Computed values

Task: estimate the MACE-MPA-0 (machine-learned potential) result for BaEu3Ti4O10 (I4/mmm).
Answer: Hill shear modulus 63.73 GPa, polycrystalline Young's modulus (Hill) 164.0 GPa, max. Γ phonon freq. (computed cell) 591.1 1/cm, alloy formation enthalpy from the P4/mmm parent compounds Ba2Ti2O5 and Eu2Ti2O5 36.27 meV per atom, Voigt-Reuss-Hill Poisson ratio ν_VRH 0.287 and polycrystalline longitudinal sound velocity 5.825 km s⁻¹

Task: estimate the SevenNet-0 (machine-learned potential) result for Y5Rh2O12 (C2/m).
Answer: Hill shear modulus 50.60 GPa, polycrystalline Young's modulus (Hill) 136.1 GPa, max. Γ phonon freq. (computed cell) 564.2 1/cm, Voigt-Reuss-Hill Poisson ratio ν_VRH 0.345, polycrystalline longitudinal sound velocity 6.252 km s⁻¹ and transverse acoustic velocity vT in polycrystalline form 3.040 km s⁻¹

Q: What does MACE-MPA-0 (machine-learned potential) give for LaPrLi2In10 (I4/mmm)?
A: The Hill shear modulus is 23.63 GPa, the polycrystalline Young's modulus (Hill) is 58.51 GPa, the max. Γ phonon freq. (computed cell) is 354.2 1/cm, the alloy formation enthalpy from the P4/mmm parent compounds LaLiIn5 and PrLiIn5 is 0.230 meV per atom, the Voigt-Reuss-Hill Poisson ratio ν_VRH is 0.238 and the polycrystalline longitudinal sound velocity is 3.197 km s⁻¹.

Q: What does PET-OMat-S (machine-learned potential) give for Ru2Co4Cu (P3m1)?
A: The Hill shear modulus is 97.49 GPa, the polycrystalline Young's modulus (Hill) is 251.2 GPa, the elastic constant C11 is 358.8 GPa, the elastic constant C12 is 146.2 GPa, the elastic constant C13 is 109.2 GPa and the elastic constant C33 is 337.0 GPa.

Q: What does MACE-MPA-0 (machine-learned potential) give for RuIrCu (P4/nmm)?
A: The Hill shear modulus is 122.0 GPa, the polycrystalline Young's modulus (Hill) is 310.8 GPa, the elastic constant C11 is 468.4 GPa, the elastic constant C12 is 117.8 GPa, the elastic constant C13 is 173.1 GPa and the elastic constant C33 is 259.5 GPa.

Q: What does PET-OMat-S+D3(BJ) (machine-learned potential) give for InAl2PSb2 (Imm2)?
A: The Hill shear modulus is 28.56 GPa, the polycrystalline Young's modulus (Hill) is 73.65 GPa, the Voigt-Reuss-Hill Poisson ratio ν_VRH is 0.289, the polycrystalline longitudinal sound velocity is 4.656 km s⁻¹, the transverse acoustic velocity vT in polycrystalline form is 2.536 km s⁻¹ and the θD^el is 278.6 K.

Q: What does PET-OMat-S (machine-learned potential) give for Sr4CaZn (P4/mmm)?
A: The Hill shear modulus is 8.90 GPa, the polycrystalline Young's modulus (Hill) is 22.23 GPa, the elastic constant C11 is 32.27 GPa, the elastic constant C12 is 3.10 GPa, the elastic constant C13 is 9.77 GPa and the elastic constant C33 is 23.11 GPa.

Q: What does Stillinger-Weber (force field) give for HgZn4STe4 (R3m)?
A: The Hill shear modulus is 21.56 GPa, the polycrystalline Young's modulus (Hill) is 57.78 GPa, the elastic constant C11 is 90.66 GPa, the elastic constant C12 is 47.55 GPa, the elastic constant C13 is 42.90 GPa and the elastic constant C33 is 94.93 GPa.

Task: estimate the r2SCAN meta-GGA result for Cs2MgSnS4 (I-42m).
Answer: Hill shear modulus 13.18 GPa, polycrystalline Young's modulus (Hill) 33.47 GPa, elastic constant C11 43.11 GPa, elastic constant C12 9.30 GPa, elastic constant C13 7.02 GPa and elastic constant C33 97.17 GPa

Task: estimate the MACE-MPA-0+D3(BJ) (machine-learned potential) result for TaCl3Br (C2/m).
Answer: Hill shear modulus 9.92 GPa, polycrystalline Young's modulus (Hill) 24.55 GPa, max. Γ phonon freq. (computed cell) 352.6 1/cm and Voigt-Reuss-Hill Poisson ratio ν_VRH 0.237

Task: estimate the PET-MAD-S 1.6 (machine-learned potential) result for HfIrIn (P-62m).
Answer: Hill shear modulus 64.72 GPa, polycrystalline Young's modulus (Hill) 170.1 GPa, elastic constant C11 265.7 GPa, elastic constant C12 145.5 GPa, elastic constant C13 123.0 GPa and elastic constant C33 149.3 GPa

Task: estimate the MEAM (force field) result for MnFe3Co2 (Cmmm).
Answer: Hill shear modulus 77.14 GPa, polycrystalline Young's modulus (Hill) 204.1 GPa, Voigt-Reuss-Hill Poisson ratio ν_VRH 0.323, polycrystalline longitudinal sound velocity 6.037 km s⁻¹, transverse acoustic velocity vT in polycrystalline form 3.086 km s⁻¹ and θD^el 454.4 K

Task: estimate the PET-OMAD-S (machine-learned potential) result for Ta2Ti2Cu3 (P3m1).
Answer: Hill shear modulus 70.57 GPa, polycrystalline Young's modulus (Hill) 183.7 GPa, max. Γ phonon freq. (computed cell) 317.3 1/cm, alloy formation enthalpy from the P6/mmm parent compounds Ta4Cu3 and Ti4Cu3 -11.95 meV per atom, Voigt-Reuss-Hill Poisson ratio ν_VRH 0.302 and polycrystalline longitudinal sound velocity 4.819 km s⁻¹

Task: estimate the PET-OMAD-S (machine-learned potential) result for Pd3PtCu4 (Im-3m).
Answer: Hill shear modulus 43.86 GPa, polycrystalline Young's modulus (Hill) 121.5 GPa, max. Γ phonon freq. (computed cell) 240.6 1/cm, alloy formation enthalpy from the Pm-3m parent compounds PdCu and PtCu -10.62 meV per atom and Voigt-Reuss-Hill Poisson ratio ν_VRH 0.385

Q: What does SevenNet-l3i5 (machine-learned potential) give for PdRh3Ni (Cm)?
A: The Hill shear modulus is 78.16 GPa, the polycrystalline Young's modulus (Hill) is 211.4 GPa, the max. Γ phonon freq. (computed cell) is 203.6 1/cm, the alloy formation enthalpy from the I4/m parent compounds Rh4Ni and Pd4Ni is 28.54 meV per atom, the Voigt-Reuss-Hill Poisson ratio ν_VRH is 0.353 and the polycrystalline longitudinal sound velocity is 5.523 km s⁻¹.

Q: What does PET-OMat-S (machine-learned potential) give for Ca3PdIn3Ge2 (P-62m)?
A: The Hill shear modulus is 31.43 GPa, the polycrystalline Young's modulus (Hill) is 78.63 GPa, the elastic constant C11 is 89.34 GPa, the elastic constant C12 is 27.09 GPa, the elastic constant C13 is 40.24 GPa and the elastic constant C33 is 80.09 GPa.

Q: What does MACE-MPA-0 (machine-learned potential) give for PdPt5Sn8 (P2/m)?
A: The Hill shear modulus is 27.58 GPa, the polycrystalline Young's modulus (Hill) is 75.65 GPa, the max. Γ phonon freq. (computed cell) is 176.7 1/cm, the alloy formation enthalpy from the R-3m parent compounds Pt3Sn4 and Pd3Sn4 is -7.519 meV per atom, the Voigt-Reuss-Hill Poisson ratio ν_VRH is 0.371 and the polycrystalline longitudinal sound velocity is 3.497 km s⁻¹.

Task: estimate the GFN1-xTB (tight binding) result for In6GaN7 (I-4m2).
Answer: Hill shear modulus 32.60 GPa, polycrystalline Young's modulus (Hill) 86.07 GPa, elastic constant C11 127.1 GPa, elastic constant C12 49.40 GPa, elastic constant C13 63.42 GPa and elastic constant C33 111.1 GPa

Task: estimate the GGA-PBEsol result for Cs2InBr3Cl2 (Cm).
Answer: Hill shear modulus 3.29 GPa, polycrystalline Young's modulus (Hill) 8.85 GPa, max. Γ phonon freq. (computed cell) 301.1 1/cm, alloy formation enthalpy from the I4mm parent compounds Cs2InCl5 and Cs2InBr5 2.620 meV per atom, Voigt-Reuss-Hill Poisson ratio ν_VRH 0.344 and polycrystalline longitudinal sound velocity 1.920 km s⁻¹

Task: estimate the PET-MAD-S 1.6 (machine-learned potential) result for Rh3PtAl4 (P4/mmm) (remark: doubtful: it relaxed to a cell whose proportions differ from the given one's by over 8%).
Answer: Hill shear modulus 75.09 GPa, polycrystalline Young's modulus (Hill) 196.7 GPa, elastic constant C11 226.5 GPa, elastic constant C12 148.8 GPa, elastic constant C13 141.5 GPa and elastic constant C33 236.4 GPa

Q: What does PET-OMat-S (machine-learned potential) give for Ta10Ge5Si (I422)?
A: The Hill shear modulus is 119.0 GPa, the polycrystalline Young's modulus (Hill) is 297.7 GPa, the elastic constant C11 is 380.5 GPa, the elastic constant C12 is 102.3 GPa, the elastic constant C13 is 125.8 GPa and the elastic constant C33 is 326.3 GPa.

Task: estimate the PET-OMat-S (machine-learned potential) result for MnTiVS4 (Cm).
Answer: Hill shear modulus 56.05 GPa, polycrystalline Young's modulus (Hill) 119.1 GPa, Voigt-Reuss-Hill Poisson ratio ν_VRH 0.063, polycrystalline longitudinal sound velocity 5.318 km s⁻¹, transverse acoustic velocity vT in polycrystalline form 3.632 km s⁻¹ and θD^el 470.1 K

Q: What does PET-OMAD-S (machine-learned potential) give for In3GaAl4N6P2 (Cm)?
A: The Hill shear modulus is 64.49 GPa, the polycrystalline Young's modulus (Hill) is 166.7 GPa, the max. Γ phonon freq. (computed cell) is 632.6 1/cm, the alloy formation enthalpy from the Cmm2 parent compounds Ga2Al2N3P and In2Al2N3P is 14.77 meV per atom, the Voigt-Reuss-Hill Poisson ratio ν_VRH is 0.292 and the calculated Vickers hardness (empirical relation) is 9.739 GPa.

Q: What does SevenNet-0 (machine-learned potential) give for GdNi3PdIn (R3m)?
A: The Hill shear modulus is 32.58 GPa, the polycrystalline Young's modulus (Hill) is 89.56 GPa, the max. Γ phonon freq. (computed cell) is 261.4 1/cm, the Voigt-Reuss-Hill Poisson ratio ν_VRH is 0.374, the polycrystalline longitudinal sound velocity is 4.067 km s⁻¹ and the transverse acoustic velocity vT in polycrystalline form is 1.823 km s⁻¹.